P at the coincidence boundary between Ir (111) and TiN (001), 1 solute per 1.02 nm², 16:11 surface unit cell match, twist angle 4.3°, TiN strain 3.6% and 0.3% by DFT (r2SCAN) (remark: this method missed its lab check; an idealized interface, with no sites tried inside the TiN) -> solute-induced change in the work of separation per solute atom in the Rice-Wang model, solute on the TiN side after fracture (negative = embrittling) -0.03 eV, shift in the work of separation per unit interface area due to segregation, for cleavage leaving the solute on TiN 0.00 J/m2
Mg at the coincidence interface of Ir(111) with cubic (3C) SiC(111) terminated by Si, 1 solute per 0.77 nm², 4:3 surface unit cell match, twist angle 30°, SiC strain 1.9% and 1.9% by RPBE (remark: the same calculation in r2SCAN missed its lab check; an idealized interface, with no sites tried inside the SiC; the conductor would break within itself first) -> change in Griffith work of interfacial separation per solute atom (Rice-Wang, negative if embrittling), solute on the iridium fracture surface -0.04 eV
Si substituting for Ru at the coincidence interface of RuAl(110) with O-terminated α-quartz SiO2(0001), one solute atom per 1.26 nm², matched at 10:6 surface cells, rotated by 0°, SiO2 strained by 1.1% and -1% by DFT (r2SCAN) (remark: this method missed its lab check; an idealized interface, with no sites tried inside the SiO2; the partner has distorted; may not be fully relaxed; the host has moments that may be an artifact; the interface was relaxed in a higher electronic state; the conductor would break within itself first; the fracture surfaces are metastable; the bare oxygen-rich face may have a lower form) -> solute-induced change in the work of separation per solute atom in the Rice-Wang model, solute on the RuAl side after fracture (negative = embrittling) 0.10 eV, shift in the work of separation per unit interface area due to segregation, for cleavage leaving the solute on RuAl 0.01 J/m2
Nb in the Σ5 (001) twist grain boundary of FCC Rh, 1 solute atom per 0.72 nm² by DFT-PBEsol (remark: only its sign in r2SCAN was checked against measurements) -> solute-induced change in the work of separation per solute atom in the Rice-Wang model, lowest-energy site on either fracture surface (negative = embrittling) -0.19 eV
Zn at the fcc Cu Σ7(111) twist grain boundary, 1 solute atom per 1.16 nm² by DFT (r2SCAN) (remark: only its sign was checked against measurements) -> solute-induced change in the work of separation per solute atom in the Rice-Wang model, lowest-energy site on either fracture surface (negative = embrittling) -0.20 eV, change in the Griffith work of interfacial separation due to the solute (most stable site on either fracture surface) -0.03 J/m2
titanium segregated at the Ru(0001)∥O-terminated α-quartz SiO₂(0001) coincidence interface, 1 solute per 0.82 nm², 13:4 surface unit cell match, twist angle 13.9°, SiO₂ strain -0.9% and -0.9% by DFT-PBEsol (remark: the same calculation in r2SCAN missed its lab check; an idealized interface, with no sites tried inside the SiO2; the fracture surfaces are metastable; the bare oxygen-rich face may have a lower form) -> change in Griffith work of interfacial separation per solute atom (Rice-Wang, negative if embrittling), solute on the ruthenium fracture surface 2.53 eV
S at the symmetric [12̄10] tilt grain boundary with (202̄1) boundary plane in hcp Ru, 1 solute atom per 0.72 nm² by DFT (r2SCAN) (remark: only its sign was checked against measurements; the host has moments that may be an artifact) -> solute-induced change in the work of separation per solute atom in the Rice-Wang model, lowest-energy site on either fracture surface (negative = embrittling) -3.53 eV, change in the Griffith work of interfacial separation due to the solute (most stable site on either fracture surface) -0.79 J/m2
Cu-site Ge at the symmetric tilt grain boundary with (101) boundary plane and [010] tilt axis in θ-CuAl₂, 1 solute atom per 0.92 nm² by DFT (r2SCAN) (remark: not checked against measurements; a lower structure of the clean boundary exists) -> solute-induced change in the work of separation per solute atom in the Rice-Wang model, lowest-energy site on either fracture surface (negative = embrittling) -1.06 eV, change in the Griffith work of interfacial separation due to the solute (most stable site on either fracture surface) -0.18 J/m2, fracture-surface segregation energy, lowest over the sites of both surfaces, relative to substitutional solute in bulk CuAl₂ (negative = attractive) -1.14 eV
Br at the coincidence-site interface joining Mo(001) to TiN(001), 1 solute per 0.79 nm², 8:9 surface unit cell match, twist angle 45°, TiN strain -0.7% and -0.7% by DFT-PBEsol (remark: the same calculation in r2SCAN missed its lab check; an idealized interface, with no sites tried inside the TiN) -> solute-induced change in the work of separation per solute atom in the Rice-Wang model, solute on the TiN side after fracture (negative = embrittling) -2.46 eV
copper on Al sites in the RuAl(110) / N-terminated TiN(111) coincidence interface, 1 solute per 1.64 nm², 13:21 surface unit cell match, twist angle 11.3°, TiN strain 1.7% and -1.2% by DFT-PBEsol (remark: the same calculation in r2SCAN missed its lab check; an idealized interface, with no sites tried inside the TiN) -> solute-induced change in the work of separation per solute atom in the Rice-Wang model, solute on the RuAl side after fracture (negative = embrittling) 0.00 eV
Ta on the Al site at the Σ11 (113)[11̄0] symmetric tilt grain boundary in L1_2 Al₃Sc, 1 solute atom per 1.11 nm² by DFT (r2SCAN) (remark: not checked against measurements) -> effect of solute on work of separation, per solute atom, Rice-Wang (positive = cohesion-enhancing, negative = embrittling), without solute rearrangement to other surface sites 2.11 eV, ΔW_sep (solute at its as-cleaved surface site) 0.31 J/m2, FS segregation energy of the solute from a substitutional site in bulk Al₃Sc, solute remaining at the site exposed by cleavage (negative = bound) 1.75 eV
Co in place of Al at the coincident-lattice interface between the Al-terminated (001) face of θ-CuAl₂ and the Ta-terminated (0001) face of WC-type TaN, 1 solute per 1.08 nm², 3:15 surface unit cell match, twist angle 15°, TaN strain 0.1% and -3.7% by DFT (r2SCAN) (remark: this method missed its lab check; an idealized interface, with no sites tried inside the TaN; a lower, rearranged form isn't counted; the host has moments that may be an artifact; the conductor would break within itself first; the fracture surfaces are metastable) -> solute-induced change in the work of separation per solute atom in the Rice-Wang model, solute on the CuAl₂ side after fracture (negative = embrittling) -1.18 eV, shift in the work of separation per unit interface area due to segregation, for cleavage leaving the solute on CuAl₂ -0.18 J/m2
P in place of Ni at the Pnma-NiSi(010)/TaN(0001) coincidence interface, the latter Ta-terminated and WC-type, 1 solute per 1.42 nm², 5:19 surface unit cell match, twist angle 7.4°, TaN strain 3.5% and -3% by DFT (r2SCAN) (remark: this method missed its lab check; an idealized interface, with no sites tried inside the TaN; the host has moments that may be an artifact; the conductor would break within itself first) -> solute-induced change in the work of separation per solute atom in the Rice-Wang model, solute on the TaN side after fracture (negative = embrittling) -2.05 eV, shift in the work of separation per unit interface area due to segregation, for cleavage leaving the solute on TaN -0.23 J/m2
S_Cu at the θ-CuAl₂(001)/TiN(001) CSL interface with Al termination of the θ-CuAl₂, 1 solute per 0.72 nm², 1:4 surface unit cell match, twist angle 0°, TiN strain 0.3% and 0.3% by DFT (r2SCAN) (remark: this method missed its lab check; an idealized interface, with no sites tried inside the TiN) -> solute-induced change in the work of separation per solute atom in the Rice-Wang model, solute on the TiN side after fracture (negative = embrittling) -0.35 eV, shift in the work of separation per unit interface area due to segregation, for cleavage leaving the solute on TiN -0.08 J/m2